Compound, Case, Method, Remark, Stable charge state q for EF anywhere in the In0.5Ga0.5As band gap [e]
interstitial H near the interface of Al2O3 on As-terminated In0.5Ga0.5As(001), "5.0 Å into the amorphous Al2O3 from interface 1, the upper As-terminated (001) face of In0.5Ga0.5As against Al2O3, bonded to 1 O at charge +1, bonded to 2 Al at charge -1", TASK, one site in one model; shallow levels aren't counted; its depth differs with its charge, -1